DFT results

GGA-PBEsol predicts that YV2Ru3 in P4/mmm has a density of states within about 0.2 eV of the Fermi level of 0.916 states/eV per atom.

PET-MAD-S 1.6 (machine-learned potential) predicts that trigonal Hg5Se3Te3Zn in P3m1 has a bulk modulus of 43 GPa.